Computed values

r²SCAN predicts that Ag2PbSiO4 in P-6m2 has a reciprocal of the direction-averaged inverse hole effective mass of 1.300 m0.

TASK gives trigonal Cs2AgCoCl6 in #164 (remark: doubtful) a reciprocal of the direction-averaged inverse hole effective mass of 4.172 m0.

r²SCAN gives La4SSe5 in Immm (remark: doubtful) a reciprocal of the direction-averaged inverse hole effective mass of 0.777 m0.

DFT-LDA predicts that monoclinic InGaCl6 in #5 has a reciprocal of the direction-averaged inverse hole effective mass of 1.814 m0, a Hill shear modulus of 11.08 GPa, an aggregate Young's modulus Y (VRH) of 28.38 GPa and a Poisson's ratio (Hill) of 0.280.

vdW-DF3-opt2 gives double perovskite Sr2AlTaO6 in #225 (+1% (110) biaxial strain) a reciprocal of the direction-averaged inverse hole effective mass of 1.153 m0.

r2SCAN+SOC predicts that TeI in P-1 has a reciprocal of the direction-averaged inverse hole effective mass of 0.967 m0.

rev-vdW-DF2 predicts that CdI2-type SiS2 (at a pressure of 4 GPa) has a reciprocal of the direction-averaged inverse hole effective mass of 0.497 m0.

r²SCAN predicts that trigonal PbMgSnS3 in #156 has a reciprocal of the direction-averaged inverse hole effective mass of 0.236 m0.

DFT-LDA gives rhombohedral Se in R-3 (at 1.5 GPa) (remark: doubtful) a reciprocal of the direction-averaged inverse hole effective mass of 1.665 m0. Experimentally, Se (trigonal, P3121) at ambient pressure has a hole mass of 1.4 m_e (density-of-states).

r2SCAN+rVV10 gives Ge2N2O in Imm2 (+2% biaxial strain in the (100) plane) a reciprocal of the direction-averaged inverse hole effective mass of 1.323 m0, a total energy per atom referenced to zero strain of 5.178 meV per atom and an average in-plane stress (tensile positive) of 3.468 GPa.

DFT-LDA predicts that monoclinic Mo4S6TeSe in #6 has a reciprocal of the direction-averaged inverse hole effective mass of 0.890 m0.

r²SCAN predicts that monoclinic Sr3MoO6 in #14 (-1% (100) biaxial strain) (remark: doubtful) has a reciprocal of the direction-averaged inverse hole effective mass of 3.654 m0.